First-principles data

At the r2SCAN meta-GGA level, Hf₃Pd₂Si₃ [Cmcm] shows a principal component of the electric field gradient at the palladium site of -1.97 ×10²¹ V/m², a Pd quadrupolar asymmetry parameter η_Q of 0.45, a magnitude of the Pd quadrupole coupling constant of 31.4 MHz and a highest pure quadrupole resonance frequency of palladium of 9.10 MHz.
According to r2SCAN meta-GGA, MoNi₃ [Pmmn] has an Im ε_inter at ħω = 0.5 eV of 34, an Im ε_inter at ħω = 0.75 eV of 36, an Im ε_inter at ħω = 1 eV of 53, an Im ε_inter at ħω = 1.25 eV of 48, an Im ε_inter at ħω = 1.5 eV of 50 and an Im ε_inter at ħω = 2 eV of 46.
According to r2SCAN+U, K₅Ti₂F₁₂ [P1] has an electron occupation of the 3p subshell per potassium atom of 6.0, a barycentre of the filled part of the K 3p band referenced to the valence band edge E_v of -14.21 eV, an electron occupation of the 3d subshell per titanium atom of 1.8, a barycentre of the filled part of the Ti 3d band referenced to the valence band edge E_v of -5.83 eV, an electron occupation of the 2p subshell per fluorine atom of 5.6 and a barycentre of the filled part of the F 2p band referenced to the valence band edge E_v of -6.00 eV.
At the r2SCAN+U level, LiPbMnCl₆ [P3̄1c] shows a DOS at the Fermi level (SOC included) of 0.37 per eV per atom.
According to r2SCAN+rVV10, BaCaBi [I4/mmm] has a DOS at the Fermi level (SOC included) of 0.13 per eV per atom.
According to r2SCAN meta-GGA, Pb₃ZrTi₂O₉ [Cm] has a B/G of 2.18, a v_l of 4.23 km s⁻¹, a shear sound velocity of 2.26 km s⁻¹, a Debye sound velocity v_D of 2.52 km s⁻¹, a T_D of 316 K and a κ_ph,min of 0.86 W/mK.
At the r2SCAN meta-GGA level, Hf₄NiIr₃ [I4/mmm] shows an electron occupation of the 5d subshell per hafnium atom of 3.0, a hafnium 5d band centre (filled states only, Fermi level at zero) of -3.41 eV, an electron occupation of the 3d subshell per nickel atom of 8.9, a nickel 3d band centre (filled states only, Fermi level at zero) of -2.03 eV, an electron occupation of the 5d subshell per iridium atom of 7.9 and an iridium 5d band centre (filled states only, Fermi level at zero) of -3.63 eV.
According to r2SCAN+rVV10, RbAsSe₂ [C2/c] has a formation energy relative to the convex hull of 0.0 meV/atom, an E_coh per atom of 3.04 eV/atom and a ρ of 4.01 g/cc.